Calculated properties

Task: estimate the HSE06 result for Ga4AlP4Sb in Imm2 (-3% biaxial strain in the (001) plane, other dimensions held) (remark: without LO-TO splitting).
Answer: ω_max(Γ) 481 1/cm

Q: What does MS2 give for L12 Ir3Ti ((111) biaxial strain, ε_∥ = +2%, ε_⊥ = 0)?
A: The D(E) averaged from about 0.2 eV below to about 0.2 eV above E_F is 0.697 states/eV per atom, the average v_F is 4.577 10⁵ m/s, the ΔE vs. the undeformed cell is 28.15 meV/atom and the direction-averaged in-plane stress σ_ip (positive for tension) is 14.95 GPa.

Q: What does r2SCAN give for FeCo2In4 in I4/mmm (remark: doubtful)?
A: The atomic volume is 17.6 Å³/atom.

Q: What does r2SCAN give for orthorhombic PtRh in Pmmn (remark: without LO-TO splitting)?
A: The ω_max(Γ) is 214 1/cm.